First-principles data

Crystal & System & Functional & Remark & Packing density with the lowest energy per molecule among 3.63, 4.15 and 4.84 [molecules/nm²] \\
\hline
bare Al(111) & ordered monolayer of the carboxylic acid C8H8O2 (R-COOH → RCOO* + ½ H2, R = benzyl) & r2SCAN+rVV10 on rev-vdW-DF2 geometries & this kind of calculation missed its lab check & 3.63 \\